DFT results

[r²SCAN] Hf3Zr3IrSb2 [P31m, #157], Zr_Hf^0 defect, 27 atoms per supercell: density of states N(E) averaged over approximately E_F ± 0.4 eV = 0.681 states/eV per atom
[GGA-PBEsol] Mn2TiSe4(010) slab [Cm, #8], film thickness 7.0 Å: E_surf = 0.72 J/m2
[PBEsol+D3] ordered CdS0.2Se0.6Te0.2(11-20) slab [R3m, #160], film thickness 8.6 Å: VBM depth below vacuum = 5.57 eV
[GGA-PBEsol] Ni6CoPt [P-6m2, #187]: heat of formation = 0.01 eV per atom
[GGA-PBEsol] PbSn2Se2Te [P3m1]: heat of formation = -0.42 eV per atom
[GGA-PBEsol] Ge2Te3(11-20) slab [R-3m, #166], film thickness 8.1 Å: density of states N(E) averaged over approximately E_F ± 0.2 eV = 0.294 states/eV per atom
[HSE] P4N6O [Pnnm], (010) surface, 6.9 Å film: E_surf = 1.15 J/m2
[PET-OMat-S (machine-learned potential)] ReWCr10 [P-1, #2]: incompressibility = 230 GPa
[r²SCAN] ordered InP0.6As0.4 [R-3m, #166]: heat of formation = -0.12 eV per atom
[r2SCAN+D3(BJ)] SnVPtS6 [Cm, #8]: magnetic moment = 0.11 μB/atom
[BLYP] FeIr2Pt(100) slab [I-4m2, #119], film thickness 5.7 Å: magnetic moment = 0.86 μB/atom
[r2SCAN+D3(BJ)-ATM] ZnGeO3 [Pnma], As substituting for Zn, 1 in 8: substitution energy = 4.33 eV
[r²SCAN] ordered Sn0.6Si0.3Ge0.1 [Imm2, #44]: cell volume per atom = 28.9 Å³ per atom
[GGA-PBEsol] Ti3Sb [Pm-3n, #223], Ga_Sb defect, doped with 12.5% gallium: density of states N(E) averaged over approximately E_F ± 0.4 eV = 1.461 states/eV per atom
[rVV10] Zr3S2Se3Te [Cm, #8]: incompressibility = 32 GPa
[SCAN+rVV10] ordered CdS0.6Se0.4(100) slab [Immm, #71], film thickness 7.7 Å: electron affinity χ = 4.90 eV
[r²SCAN] Y6C2PS3(010) slab [C2/m, #12], film thickness 5.6 Å: work function = 2.62 eV
[PBEsol+D3] Cd2SnPbP4 [I-4, #82]: theoretical bandgap energy = 0.00 eV
[LDA] ZrTa3Ir4Si4 [Pm, #6], V_Ta^0 defect (next to 6 Ir, 5 Si, 2 Ta and 2 Zr), 24 atoms per supercell: density of states N(E) averaged over approximately E_F ± 0.4 eV = 0.522 states/eV per atom
[r²SCAN] LaY5Bi6 [C2/m]: cell parameter a = 7.816 Å, lattice constant b = 13.54 Å, c = 7.820 Å, density = 7.824 g cm⁻³, average nearest-neighbor distance ⟨d_NN⟩ = 3.159 Å, conventional unit-cell parameter β = 109.5 degrees
[r²SCAN] TiTa2AlC2 [P6_3/mmc, #194], V_Ta^0 defect, 48 atoms per supercell: density of states N(E) averaged over approximately E_F ± 0.4 eV = 0.291 states/eV per atom
[r²SCAN] BaPtNiAl5 [Imm2], (010) surface, 14.4 Å film: density of states N(E) averaged over approximately E_F ± 0.2 eV = 0.379 states/eV per atom
[r²SCAN] MnCo2Al [Fm-3m, #225], Ru_Co defect, on 1 of 16 sublattice sites (remark: doubtful): density of states N(E) averaged over approximately E_F ± 0.4 eV = 0.749 states/eV per atom, spin polarization near the Fermi level = 22.17 %, total spin magnetic moment of the cell = 32.39 Bohr magnetons, maximum site-projected spin moment = 2.957 Bohr magnetons
[r²SCAN] Ba2Pt3PdGa4 [C222], neutral Pt-on-Ga antisite (site 2 of 3), 30-atom cell, from the pure elements: ΔE_f = 0.54 eV
[LDA] Ba4Ca5 [I4/mmm], neutral Ca interstitial, 27-atom cell: density of states N(E) averaged over approximately E_F ± 0.4 eV = 1.512 states/eV per atom
[r²SCAN] W2MoS4Te2, Mo_Te^0 defect (next to 1 Mo and 2 W) in a sheet, 27 atoms per supercell (remark: doubtful): electron affinity χ = 3.53 eV
[r2SCAN+rVV10] RhFeNi2O6 [R3, #146], Pd_Rh defect, on 1 of 4 sublattice sites: theoretical energy separation between the highest filled and lowest empty states = 0.000 eV
[optB88-vdW] Ba2SrCaP2O [Immm, #71]: heat of formation = -1.92 eV per atom
[r²SCAN] gamma'-MoC [P63/mmc], In substituting for Mo (site 1 of 2), 1 in 16: density of states N(E) averaged over approximately E_F ± 0.4 eV = 0.420 states/eV per atom
[HSE] ordered Sc0.25Al0.75N [P-43m, #215]: density = 3.327 g cm⁻³, average nearest-neighbor distance ⟨d_NN⟩ = 1.931 Å, cell parameter a = 4.495 Å, average bond length from Al to its 4 closest atoms = 1.915 Å, average bond length from Sc to its 4 closest atoms = 2.047 Å
[HSE] Sc6SnSe5 [C2/m, #12], Ta_Sc defect (site 1 of 2), on 1 of 24 sublattice sites: density of states N(E) averaged over approximately E_F ± 0.4 eV = 0.401 states/eV per atom
[HSE] Ga7PAs4Sb2 [C2, #5], As_Sb^0 defect (site 2 of 2), 28 atoms per supercell: theoretical largest energy gap near the Fermi level = 0.908 eV, theoretical energy separation between the highest filled and lowest empty states = 0.908 eV